Computed values

Formula & Case & Method & Remark & log10 D (cm²/s) at 100 °C, q = +2 & log10 D (cm²/s) at 200 °C, q = +2 & log10 D (cm²/s) at 300 °C, q = +2 & log10 D (cm²/s) at 400 °C, q = +2 \\
\hline
oxygen vacancy in amorphous InGaZnO$_4$ (cooling rate 3 K/ps) & 168-atom sample no. 7 & HSE06 (relaxed in HSE06) + transition-state theory with r2SCAN prefactors & a learned potential made the glass; not checked against measurements & -20.5 & -16.7 & -14.2 & -12.5 \\